{"compound": "tetragonal In2CuAsTe2", "space_group": "I-4m2", "method": "HSE06+D3", "computed band gap [eV]": 0.79}
{"compound": "CuHg2GaTe4", "space_group": "Pmn21", "method": "DFT-HSE06", "computed band gap [eV]": 0.63}
{"compound": "monoclinic Zn7Cu16GeSi8S32", "space_group": "Cm", "method": "r2SCANh", "computed band gap [eV]": 2.48}
{"compound": "tetragonal Al3Mn4Ti2", "space_group": "I4/mmm", "method": "DFT-r2SCAN", "computed band gap [eV]": 0.00}